[HSE06 on r2SCAN geometries] amorphous In-Ga mixed oxide with a molar In-to-Ga ratio of 3:1, O atom (bonded to 2 In and 1 Ga; 2.94 Å from the defect) at interstitial H (charge -1; as H on metal; nearest metals In at 1.8 Å, In at 1.9 Å, Ga at 3.1 Å, In at 3.2 Å and In at 3.4 Å) (remark: such values missed their lab check; a learned potential made the glass; usually not the lowest form at this charge; includes a lasting rearrangement of the glass): quadrupole coupling C_Q of ¹⁷O = 4.85 MHz
[DFT-PBEsol] Sc2Ni [Fd-3m, no. 227], r2SCAN-optimized geometry: mean Fermi velocity = 0.945 ×10⁵ m/s
[DFT-r2SCAN] wurtzite-type GaN with calcium substituted on 16.7% and germanium on 16.7% of the cation sites, zero stress, one Ga32Ca8Ge8N48 special quasirandom structure (SQS) (remark: the same calculation in r2SCAN+rVV10 missed its lab check): optical permittivity perpendicular to c = 5.62, optical permittivity along c = 5.72
[r2SCAN+rVV10//rev-vdW-DF2] SiCl3N(CH3)2* on tetragonal MoSi2(110) (Mo/Si termination) (remark: the same calculation in rev-vdW-DF2 missed its lab check): adsorption energy (negative if bound) = -1.53 eV, formation energy (against CH4(g), NH3(g), SiH4(g), HCl(g) and H2(g)) = -2.54 eV